Computed values

r²SCAN+rVV10 run on orthorhombic LaLuS₃ (Pnma, #62) finished: net spin moment = 0.0 μB/atom
r²SCAN+rVV10 run on orthorhombic BiMgS₂Cl (Pnma, #62) finished: net spin moment = 0.0 μB/atom
r²SCAN+U run on orthorhombic Fe₂O₃ (I2₁2₁2₁, #24) finished: net spin moment = 0.5 μB/atom [expt.: Fe2O3 (maghemite (γ)): saturation moment per atom 0.5 μB]
HSEsol run on CdZn3S4 (P-43m) finished: net spin moment = 0.0 μB/atom
DFT-r2SCAN run on Cs2KMg3P3 (P-62m) finished: net spin moment = 0.0 μB/atom
DFT-r2SCAN run on tetragonal KAg₂VS₄ (I-42m, #121) finished: net spin moment = 0.0 μB/atom
DFT-r2SCAN run on Mn3O4 (Cmcm) finished: net spin moment = 0.0 μB/atom [expt.: Mn3O4 (spinel): saturation moment per atom 0.264 μB]
DFT-r2SCAN run on B3 BeSe finished: net spin moment = 0.0 μB/atom
r²SCAN+U run on hexagonal CsScCl₃ (P6₃/mmc, #194) finished: net spin moment = 0.0 μB/atom
r²SCAN+D4 run on Li2IrH7 (P-42m) finished: net spin moment = 0.0 μB/atom
DFT-PBE run on V2WB4 (Immm) finished: net spin moment = 0.0 μB/atom
DFT-r2SCAN run on orthorhombic PdP₂O₆ (Pmna, #53) finished: net spin moment = 0.0 μB/atom
r²SCANh run on LiAsO3 (Pnma) finished: net spin moment = 0.0 μB/atom
DFT-r2SCAN run on Ba2BiH (P4/nmm) finished: net spin moment = 0.0 μB/atom
DFT-r2SCAN run on tetragonal RbNa₂CuS₂ (I4/mmm, #139) finished: net spin moment = 0.0 μB/atom
r²SCAN+rVV10 run on triclinic BeNbBr₆ (P1, #1) finished: net spin moment = 0.0 μB/atom
DFT-PBEsol run on tetragonal KBaRuH₇ (P-42₁m, #113) finished: net spin moment = 0.0 μB/atom
r²SCAN+rVV10 run on monoclinic Sc₂ICl₂ (C2/m, #12) finished: net spin moment = 0.0 μB/atom
r²SCAN+U run on tetragonal Sr₇Mn₂O₁₁ (I4/mmm, #139) finished: net spin moment = 0.0 μB/atom
r²SCANh run on tetragonal La₂AlO₃N (I4mm, #107) finished: net spin moment = 0.0 μB/atom
HSE06+D3 run on Cs2CrP2 (P-1) finished: net spin moment = 0.4 μB/atom
DFT-r2SCAN run on tetragonal LaAgF₄ (P4/mmm, #123) finished: net spin moment = 0.0 μB/atom
DFT-r2SCAN run on cubic RbPtTl₃ (Pm-3m, #221) finished: net spin moment = 0.0 μB/atom
r²SCAN+rVV10 run on monoclinic BeP₂O₄F₄ (Cc, #9) finished: net spin moment = 0.0 μB/atom
HSEsol run on monoclinic ordered CsAlTe₀.₅Se₁.₅ (C2/c, #15) finished: net spin moment = 0.0 μB/atom
vdW-DF3-opt2 run on monoclinic ErBrCl₂ (C2, #5) (remark: 4f moments left out) finished: net spin moment = 0.0 μB/atom
DFT-r2SCAN run on hexagonal GdHTe (P6₃/mmc, #194) finished: net spin moment = 0.0 μB/atom
DFT-r2SCAN run on cubic ZnZrF₆ finished: net spin moment = 0.0 μB/atom
DFT-r2SCAN run on rhombohedral Ta₂VC₂ (R3m, #160) finished: net spin moment = 0.0 μB/atom
DFT-r2SCAN run on rhombohedral Li₃SBr (R3c, #161) finished: net spin moment = 0.0 μB/atom
r²SCAN+U run on rhombohedral YFeO₂ (R-3m, #166) finished: net spin moment = 0.0 μB/atom
DFT-r2SCAN run on NaO2 (Pnnm) finished: net spin moment = 0.0 μB/atom